First-principles data

Crystal  System  Method  Remark  Transition-state H–O distance (reacting atoms) [angstrom]  Transition-state C–O distance (reacting atoms) [angstrom]  Transition-state C–H distance (reacting atoms) [angstrom]
methylated amorphous SiO₂ with 2.8 × 10¹⁴ Si-CH₃/cm² and 1.4 × 10¹⁴ OH/cm² (SiOCH model)  reaction [C4H9O3P]H* + RuO4 → [C4H9O3P]ORuO2(OH)* at a full inhibitor layer of butylphosphonic acid (bound by BuPO3H2 + OH* → PC4H10O3* + H2O; 0.7 per nm²), A = 1.45 nm² per cell  r2SCAN+rVV10  one patch of a glass that a learned potential made; the slab may have a lower form  1.19  2.51  1.39